r2SCAN predicts that an O atom (bonded to 1 In, 1 Ga and 1 Zn; 2.11 Å from the defect) at interstitial H (charge -1; as a hydroxyl; nearest metals Zn at 2.4 Å, Zn at 2.5 Å, In at 2.8 Å, In at 2.9 Å and In at 2.9 Å) in amorphous In-Ga-Zn oxide (In:Ga:Zn = 2:2:1) (remark: such values missed their lab check; a learned potential made the glass; metals trap two of the electrons, and in HSE06 such forms are almost never as stable as charge +1; includes a lasting rearrangement of the glass) has a quadrupole coupling C_Q of ¹⁷O of 5.12 MHz and a field-gradient asymmetry η of 0.17.

HSEsol gives Mg_Al in rhombohedral LAO (space group R-3c) (in its lowest form at each charge) (remark: rough, as the host's stress is far from linear; the supercell may bias an open shell's anisotropy; not checked against measurements) a lowest principal value of the elastic dipole (positive if it expands the crystal) (charge 0) of 2.9 eV, a middle principal value of the elastic dipole (positive if it expands the crystal) (charge 0) of 11.8 eV and a highest principal value of the elastic dipole (positive if it expands the crystal) (charge 0) of 13.5 eV.

HSE06 predicts that B_i in beta-silicon nitride (space group P6_3/m) (charge +1) (remark: its small supercell probably lowers the symmetry) has a distance from B to N (the nearest N) of 1.45 Å, a stretching force constant between B and N (the nearest N) of 20.2 eV/Å², a distance from B to N (the 2nd to 3rd nearest N) of 1.54 Å, a stretching force constant between B and N (the 2nd to 3rd nearest N) of 9.2 eV/Å², a distance from B to Si (the nearest Si) of 2.31 Å and a stretching force constant between B and Si (the nearest Si) of 6.5 eV/Å².

r2SCAN predicts that a Ga atom (bonded to 4 O; 3.56 Å from the defect) at an O vacancy holding one H (charge -1; as H on metal; the missing O was bonded to 3 Ga; nearest metals Ga at 1.4 Å, Ga at 1.6 Å, Ga at 2.2 Å, Ga at 3.4 Å and Zn at 3.4 Å) in amorphous Ga-Zn oxide (Ga:Zn = 2:1) (remark: such values missed their lab check; a learned potential made the glass; metals trap two of the electrons, and in HSE06 such forms are almost never as stable as charge +1) has a quadrupole coupling C_Q of ⁷¹Ga of -8.9 MHz and a field-gradient asymmetry η of 0.17.

HSE06 gives oxygen vacancy (V_O) close to the interface between amorphous Al2O3 and amorphous SiO2 (1.4 Å into the amorphous SiO2 from interface 2, at a site bonded to 1 Al + 1 Si) (remark: one site in one model; a metastable level; not converged with the cell's size; this method missed its lab check) a transition level above valence band of amorphous SiO2 (+1/0) of 2.88 eV and a transition level below conduction band of amorphous SiO2 (+1/0) of 4.59 eV.

r2SCAN predicts that an In atom (bonded to 5 O at 2.08 to 2.31 Å) in InGaZnO4 in the amorphous state (defect-free, quenched sample 7) (remark: such values missed their lab check, which had only other elements; a learned potential made the glass) has a quadrupole coupling C_Q of ¹¹⁵In of 170 MHz and a field-gradient asymmetry η of 0.14.

rev-vdW-DF2 predicts that the reaction CH2NH* → CHNH* + H* on Ru(0001) has a C-H distance in the transition state (breaking bond) of 1.50 Å, a magnitude of the transition state's imaginary frequency (rigid slab) of 756 cm-1, a net Bader charge on the adsorbate in the transition state of -0.46 e and a zero-point correction to the forward barrier of -0.13 eV.

PBE0-D3(BJ)//ωB97X-D3(BJ) gives the pre-reactive complex for gas-phase ligand exchange between IrF6 and BCl3 to form IrClF5 and BCl2F (quartet) (remark: not checked against measurements; strong spin-orbit coupling is left out) an enthalpy at 298 K relative to the separated reactants of 35.5 kJ/mol.

r2SCAN+rVV10 predicts that the reaction Si-O + H2 → Si-H + H-O of one molecule with one Si-O bond in SiO2 (amorphous, Si:OH = 6:1, model formula Si36O75H6) (at one 1.61 Å bond picked as typical, with the attacked Si bonded to 4 O, and the leaving O to 2 Si at an angle of 157° to the bond) (remark: the glass is a bond-switching model) has a zero-point correction to the energy of the molecule beside the bond before it reacts (relative to the free gas and the empty glass) of 0.11 eV, a zero-point correction to the transition-state energy (relative to the free gas and the empty glass) of 0.13 eV and a zero-point correction to the reaction energy (from the free gas and the empty glass) of 0.24 eV.

PBEsol (partly with r2SCAN force constants) + T-matrix and Boltzmann transport predicts that Y on Ge's site in diamond-cubic Ge (space group Fd-3m) (charge -1, Y relaxed off the site, no free-carrier scattering, 1e20 defects/cm³) (remark: the same calculation in r2SCAN missed its lab check on dopants that give free carriers; from a small supercell, whose images affect the defect strongly; the host's gap nearly or wholly closes in this functional; rough, as an atom is too loosely held to be harmonic; rough, as it relaxed to another structure than r2SCAN's; that move may be an artifact of one k-point; rough, as its distortion may be an artifact of one k-point) has a lattice thermal conductivity at 300 K (with only the defect's mass change) of 49.1 W/(m K) and a lattice thermal conductivity at 300 K (with only the defect's force-constant change) of 16.1 W/(m K).

rev-vdW-DF2 gives the transition state for O diffusion into Cu(111) (2.0 O atoms/nm², between its most stable site on the surface and that up to 2.15 Å deep) a largest displacement of a host atom of 0.38 Å and a strain energy of the host lattice of 1.14 eV.

PBE0-D3(BJ)//ωB97X-D3(BJ) gives an intermediate of the gas-phase reaction CoCp(CO)2 + Si(CH3)(OSiH3)3 → Co(CH3)(CO)2 + Si(OSiH3)3(cyclo[CHCHCHCHCH]) (singlet, whose only reacting bonds are the old Co-C and the new Co-C; second reactant: a molecular model of a methyl; surface modeled: a low-k organosilicate) (remark: not checked against measurements) an enthalpy at 298 K relative to the separated reactants of 193.2 kJ/mol.

r2SCAN gives Al_i in monoclinic Al8Mo3 (space group C2/m) (cell with β = 101°) (remark: this method missed its lab check on diffusion in compounds; the path runs obliquely to this direction) a migration barrier (along c) of 1.25 eV and an activation energy of diffusion, formation plus migration (along c, stoichiometric crystal at 300 °C) of 5.32 eV.

RPBE gives Sn substituting for Al at the Σ5 (310)[001] symmetric tilt grain boundary in θ-CuAl2 (one solute atom per 0.91 nm²) (remark: not checked against measurements) a Rice-Wang change in the work of separation per solute atom (negative if embrittling) (solute left where the cleavage finds it) of -0.45 eV.

ωB97M-V/SMD//B3LYP-D4 gives the second transition state in the aqueous cleavage of the Si-O bond of Si(OH)3-OSiH3 (a cluster model of SiO2) by HF (no further explicit waters, etchant at 1 mol/L, associative path; at this point: Si-O breaks and H transfer) a Si-O Wiberg bond order (bond to the leaving group) of 0.40, an intrinsic atomic orbital charge on the central Si of 1.96 e and an intrinsic atomic orbital charge on the leaving O of -0.96 e.

ωB97M-V/SMD//B3LYP-D4 with 12 explicit outer waters predicts that aqueous [Fe(C6H5O)(H2O)5]²⁺ (octahedral, sextet, ligand bound by 1 phenolic O; ligand, in any protonation state: phenolate) (remark: a ligand is largely a radical, so the oxidation state is only formal) has a total intrinsic atomic orbital charge on the outer waters of 0.66 e.

RPBE + Boltzmann transport predicts that LuNi2Ge2 (space group I4/mmm) (remark: the same calculation in r2SCAN missed its lab check) has a phonon-limited resistivity at 295 K (along a) of 33.4 μΩ cm, a phonon-limited resistivity at 295 K (along c) of 16.9 μΩ cm and a phonon-limited resistivity at 295 K (averaged over directions) of 25.2 μΩ cm.

r2SCAN + spin-orbit coupling + Boltzmann transport with a constant mean free path predicts that orthorhombic CaPdAl (space group Pbcm) (r2SCAN structure, axes c < a < b) (remark: the same calculation in r2SCAN missed its lab check; so anisotropic that a polycrystal's value can lie far from the mean) has an apparent carrier density from the size of the mean Hall coefficient at 295 K of 1.13 ×10²² cm⁻³ and a Hall mobility at 295 K per nm of mean free path of 2.62 cm²/(V s).

PBEsol + non-self-consistent spin-orbit coupling on rescaled r2SCAN geometries gives a freestanding (100) thin film (t = 1.04 nm) of cubic rhodium aluminide (RhAl) (space group Pm-3m) (7 atomic layers, both faces Al-terminated, 300 K, current along [011]) (remark: not checked against measurements; the relaxation wasn't fully converged; functionals differ widely on its moments; run without spin, though it may be magnetic) a ballistic conductance per width of 9.95 G₀/nm, a ballistic conductance per cross-sectional area of 0.741 ×10¹⁵ S/m², a ratio to the bulk's ballistic conductance per area of 1.76 and a ratio to the bulk's conductivity (at the same constant relaxation time) of 0.949.

ωB97M-V//ωB97X-D3(BJ) predicts that gaseous RhCp(C2Me2)(CO) (name: (2-butyne)(carbonyl)(cyclopentadienyl)rhodium) has a Rh 4d share of the extra electron's orbital in the rearranged anion of 59 %, a C 2p share of the extra electron's orbital in the rearranged anion of 33 % and a root-mean-square radius of the extra electron's orbital in the rearranged anion of 1.8 Å.

rev-vdW-DF2 gives the reaction dmbd* → CH3C(CH2)C(CH2)CH2* + H* on Ru/Si-terminated CsCl-type RuSi(110) (dmbd: 2,3-dimethylbutadiene) a C-H distance in the transition state (breaking bond) of 1.70 Å, a magnitude of the transition state's imaginary frequency (rigid slab) of 527 cm-1, a net Bader charge on the adsorbate in the transition state of -0.31 e and a zero-point correction to the forward barrier of -0.20 eV.

PBEsol predicts that perovskite BaTiO3 with 4 Ca for Ba in 8 formula units (one quasi-random cell, stress-free) (remark: not checked against measurements; the perovskite cell's tilts and polarity may come from its cation order) has an energy relative to 0.5 perovskite BaTiO3 + 0.5 perovskite CaTiO3 of 147.2 meV per formula unit.

r2SCAN-D4//ωB97X-D3(BJ) gives the process TaCl4(g) + e⁻ → TaCl3(g) + Cl⁺(g) + 2e⁻ (remark: not checked against measurements; a ground state's spin is unsure) a thermochemical threshold energy at 0 K of 17.47 eV.

HSE06-D3(BJ)//r2SCAN+rVV10 predicts that the etch step (*O)2SiF(OH) + HF(g) → (*O)SiF2(OH) + *OH (HF breaking the Si-O back bond) on OH-covered SiO2 (0001) surface (α-quartz model) with 9.7 silanediol-type hydroxyls per nm², counted as OH (1.44 nm² cell) (remark: r2SCAN+rVV10 missed its lab check on barriers) has an activation barrier (from the adsorbed state) of 1.75 eV, a transition-state energy (relative to the separated reactants) of 1.23 eV and a reverse barrier of 1.20 eV.

r2SCAN-D4//ωB97X-D3(BJ) predicts that electron-impact cracking of ReO2Cl gas to ReOCl⁺ + O + 2e⁻ (remark: not checked against measurements) has a thermochemical threshold energy at 0 K of 15.85 eV.

r2SCAN-D4//ωB97X-D3(BJ) predicts that the gas-phase dissociative electron attachment e⁻ + MoCpF2 → MoF2⁻ + Cp (remark: not checked against measurements; a ground state's spin is unsure) has a thermochemical threshold energy at 0 K of 2.12 eV.

RPBE on rescaled r2SCAN geometries predicts that an unsupported nanowire of diameter 0.98 nm with its axis along [111], made of cubic tantalum (Ta) (space group Im-3m) (12 atoms per repeat) (remark: this method missed its lab check on elements' work functions) has a work function of 4.08 eV.

r2SCAN ΔSCF gives the O atom (of those within 4 Å) whose 1s level changes most at interstitial H (charge -1) in amorphous In-Ga-Zn-O (In:Ga:Zn = 3:1:1) (remark: not checked against measurements; a learned potential made the glass; without the cell's charged background, about 0.2 eV higher per unit of positive charge; most sites include a lasting rearrangement of the glass; most sites probably have a lower form) a core-level O 1s binding-energy shift (relative to its element's mean in the defect-free film, mean over 16 sites) of -0.37 eV, a core-level O 1s binding-energy shift (relative to its element's mean in the defect-free film, lowest of 16 sites) of -0.90 eV and a core-level O 1s binding-energy shift (relative to its element's mean in the defect-free film, highest of 16 sites) of 0.71 eV.

HISS predicts that H_i in zinc-blende SiGe (space group F-43m) (an ordered alloy, net spin 1 μB at charge 0 and 0 μB at charge -1) (remark: one charge is never the lowest (negative U); this method missed its lab check) has a transition level above valence band (0/-1) of 0.36 eV and a transition level below conduction band (0/-1) of 0.99 eV.

HSE06 on r2SCAN geometries gives crystalline InGaZnO4 (R3m) at a substitutional Tl doping level of 3.1×10²¹/cm³ (Ga-site fraction 25%) (crystal with Ga and Zn in separate layers, periodic array of neutral dopants, at the undoped r2SCAN lattice, no spin-orbit coupling) (remark: not checked against measurements) a dopant scattering potential for electrons (rms matrix element times cell volume, between states 1.12 Å⁻¹ apart and 2.69 eV from the band edge) of 130 eV Å³.

HSE06-D3(BJ)//r2SCAN+rVV10 gives the etch step PF3(g) → F (on 3 Sr and 1 Ti) + PF2 (on 1 O and 2 Sr) (PF3 breaking its P-F bond) on pristine tetragonal SrTiO3(001) with SrO termination (1.21 nm² cell) (remark: not checked against measurements; the path starts from an adduct; the saddle covers only a later part of the step; the saddle covers only part of the step; the saddle may be that of another motion) a reverse barrier of 0.27 eV.

HSE06 predicts that W_i in gallium arsenide (GaAs) (in its lowest form at each charge) has a transition level above valence band (+1/0) of 0.94 eV, a pressure coefficient of the transition level's height above the valence band (+1/0) of -14 meV/GPa and a pressure coefficient of the transition level's depth below the conduction band (+1/0) of 131 meV/GPa.